RPBE//r2SCAN+rVV10 run on AlN(10-10) (clean surface), etch step CHF3(g) → CF2 (near the surface, with no covalent bond to it) + F (on 1 Al) + H (on 1 N) (CHF3 breaking its C-F bond), cell area 0.93 nm² (remark: not checked against measurements) finished: activation barrier (from the adsorbed state) = 0.18 eV, transition-state energy (relative to the separated reactants) = 0.16 eV, reverse barrier = 1.04 eV
HSE06-D3(BJ)//r2SCAN+rVV10 run on Si(100) (2×1) surface with two H per dimer, one on each dimer atom, reaction Si-H* + Hf(NEtMe)4 → Si-NEtMe* + HfH(NEtMe)3 (ligand's swap with surface hydrogen), 1.18 nm² supercell (remark: not checked against measurements; crowded by its periodic images) finished: activation barrier (from the adsorbed state) = 0.95 eV, transition-state energy (relative to the separated reactants) = -0.06 eV, reverse barrier (from the adsorbed products) = 0.61 eV
ωB97M-V//r2SCAN+rVV10 run on alpha-cristobalite SiO2 (101) surface, single silanol coverage 4.9 /nm², reaction O-H* + SiMe3(OEt) → O-SiMe3* + EtOH (first ligand exchange), 1.63 nm² supercell (remark: r2SCAN+rVV10 missed its lab check on barriers) finished: activation barrier (from the adsorbed state) = 1.24 eV, transition-state energy (relative to the separated reactants) = 0.37 eV, reverse barrier (from the adsorbed products) = 1.70 eV, overall barrier (largest rise from any state to a later one, desorption included) = 1.24 eV
HSE06-D3(BJ)//r2SCAN+rVV10 run on a-Si3N4 with 4.3 NH2/nm² and 4.3 NH/nm², reaction N-H* + Hf(OtBu)4 → N-Hf(OtBu)3* + tBuOH (Hf(OtBu)4 = tetrakis(tert-butoxo)hafnium) at a full inhibitor layer of acetic acid (bound by AcOH + NH2* → C2H3O2* + NH3; 4.3 per nm²), less one molecule per cell,, surface cell area 1.16 nm² (remark: not checked against measurements; crowded by its periodic images; its edge-sharing tetrahedra may be unusually reactive; one patch of a glass that a learned potential made; the slab has a lower form) finished: activation barrier (from the adsorbed state) = 2.33 eV
ωB97M-V//r2SCAN+rVV10 run on fluorinated m-HfO2(-111) with 18.3 F/nm², ligand transfer F* + Al(CH3)3 → CH3* + AlF(CH3)2, which hands CH3 to a top Hf atom (originally bonded to 5 F and 3 O), 1.31 nm² supercell (remark: r2SCAN+rVV10 missed its lab check on barriers; a higher saddle may lie on the way; the starting site has a lower form; the surface is metastable, as it has a lower form) finished: activation barrier (from the adsorbed state) = 0.36 eV, transition-state energy (relative to the separated reactants) = -0.45 eV, reverse barrier (from the adsorbed products) = 0.76 eV, overall barrier (largest rise from any state to a later one, desorption included) = 1.39 eV
r2SCAN+rVV10 run on H/Ge(110) surface, H-covered everywhere but the reaction site, reaction GeCl4(g) → GeCl3* + Cl* (dissociative adsorption) at two bonded surface atoms (bare Ge and bare Ge), 1.36 nm² supercell (remark: this method missed its lab check on barriers) finished: activation barrier (from the adsorbed state) = 0.25 eV, transition-state energy (relative to the separated reactants) = -0.13 eV, reverse barrier = 2.11 eV, overall barrier (largest rise from any state to a later one) = 0.25 eV
r2SCAN on r2SCAN+rVV10 geometries run on borosilicate glass with four B to 15 Si (modelled as Si30B8O72), reaction B-O + NH3 → B-NH2 + H-O of one molecule with one B-O bond, mean over 3 typical bonds (remark: barely checked against measurements; the glass is a bond-switching model; probably about 0.2 eV too low, to judge by coupled cluster on molecules; at some sites it includes the molecule's move from another atom, where it may react more easily) finished: activation barrier (from the molecule's lowest state beside the bond) = 1.69 eV
rev-vdW-DF2//r2SCAN+rVV10 run on clean (0001) surface of ruthenium, reaction C6H18NSi2* + H2O → SiMe3(NHSiMe3) + OH* at a full inhibitor layer of hexamethyldisilazane (bound by SiMe3(NHSiMe3) → Si2C6H18N* + ½ H2; 1.9 per nm²), surface cell area 1.57 nm² (remark: r2SCAN+rVV10 missed its lab check on layers' densities and losses) finished: activation barrier (from the adsorbed state) = 0.88 eV, transition-state energy (relative to the separated reactants) = 0.42 eV, largest barrier from a minimum on the path itself = 1.12 eV, reaction energy (from the separated reactants to the adsorbed products) = -0.13 eV, reaction energy (from the separated reactants to the separated products) = 0.63 eV, desorption energy of the gaseous product = 0.75 eV
HSE06-D3(BJ)//r2SCAN+rVV10 run on amorphous Al2O3 with 7.2 OH per nm², reaction acetone → C3H5O* + H* (as an enolate), 1.11 nm² cell (remark: r2SCAN+rVV10 missed its lab check on barriers; a lower path may exist; includes a surface proton's move; one patch of a glass that a learned potential made; other bonds change too; the slab has a lower form) finished: activation barrier (from the adsorbed state) = 1.17 eV
RPBE//r2SCAN+rVV10 run on Si(001)-2x1:H, reaction SiH4(g) + H* → SiH3* + H2(g) (exchange with a surface group; the two bonds swap partners) at a surface Ge atom next to Si, 2.36 nm² supercell (remark: not checked against measurements) finished: activation barrier (from the adsorbed state) = 2.44 eV, transition-state energy (relative to the separated reactants) = 2.63 eV, reverse barrier (from the adsorbed products) = 2.69 eV, overall barrier (largest rise from any state to a later one, desorption included) = 2.63 eV
r2SCAN+rVV10 run on amorphous Si2N2O with 1.7 NH2, 3.4 OH and 3.4 NH per nm², etch step (*NH)2(*O)SiF + HF(g) + H2O(g) → (*NH)2SiF2 + *OH + H2O(g) (HF breaking the Si-O back bond, with H2O as the proton's relay), at the Si that starts bonded to F at 1.59, O at 1.64, N at 1.69 and N at 1.71 Å, whose 1.64 Å bond breaks, 1.18 nm² cell (remark: this method missed its lab check on barriers; a lower path may exist; its edge-sharing tetrahedra may be unusually reactive; one patch of a glass that a learned potential made; one site of one small amorphous model; the surface is metastable, as it has a lower form) finished: activation barrier (from the adsorbed state) = 1.88 eV, transition-state energy (relative to the separated reactants) = 0.58 eV, reverse barrier (from the adsorbed products) = 2.02 eV
rev-vdW-DF2 on r2SCAN+rVV10 geometries run on a-Zr2Al2O7, reaction Zr-O + H2O → Zr-OH + H-O of one molecule with one Zr-O bond, at one 2.18 Å bond picked for a low transition state, with the attacked Zr bonded to 6 O, and the leaving O to 3 Zr at angles of 104° and 133° to the bond (remark: barely checked against measurements; a learned potential made the glass; other bonds change too; probably about 0.2 eV too low, to judge by coupled cluster on molecules; the search is unsure in glasses with a metal; includes the molecule's move from another atom, where it may react more easily; next to no barrier is left with zero-point energy; the attacked bond doesn't fully break; a higher saddle may lie on the way) finished: activation barrier (from the molecule's lowest state beside the bond) = 0.01 eV
rev-vdW-DF2//r2SCAN+rVV10 run on stepped 4H-SiC(000-1) surface with bilayer steps, H-terminated except at the reaction site, reaction SiCl2(g) → SiCl2* (addition to dangling bonds; the Si atom bridges the two sites) at an atom of a step's edge and the lower terrace's nearest (bare Si and bare C), 2.62 nm² supercell (remark: r2SCAN+rVV10 missed its lab check on barriers; a barrierless path may exist) finished: activation barrier (from the adsorbed state) = -0.03 eV, transition-state energy (relative to the separated reactants) = -1.48 eV, reverse barrier = 2.39 eV
optB88-vdW//r2SCAN+rVV10 run on pristine (100) surface of TiN, reaction Ru(dmbd)(CO)3 → RuC9H10O3* (in which its C bonds to the surface's N; Ru(dmbd)(CO)3 = tricarbonyl(2,3-dimethylbutadiene)ruthenium), surface cell area 1.16 nm² (remark: r2SCAN+rVV10 missed its lab check on barriers) finished: activation barrier (from the adsorbed state) = 0.72 eV, transition-state energy (relative to the separated reactants) = -0.80 eV
ωB97M-V//r2SCAN+rVV10 run on GaN(10-10) surface without adsorbates, reaction N2H4(g) → N2H3* + H* (dissociative adsorption; N2H3 goes to the Ga atom and H to the N atom) at two bonded surface atoms (bare Ga and bare N), 1.32 nm² supercell (remark: r2SCAN+rVV10 missed its lab check on barriers) finished: activation barrier (from the adsorbed state) = 0.70 eV, transition-state energy (relative to the separated reactants) = -1.41 eV, reverse barrier = 1.77 eV
RPBE//r2SCAN+rVV10 run on Mo(110) with a 0.5 ML p(2×1) O overlayer in threefold hollow sites, reaction H2O → OH* + H* (dissociative adsorption), 1.12 nm² supercell (remark: r2SCAN+rVV10 missed its lab check on barriers) finished: activation barrier (from the adsorbed state) = 0.53 eV, transition-state energy (relative to the separated reactants) = 0.35 eV, reverse barrier = 0.45 eV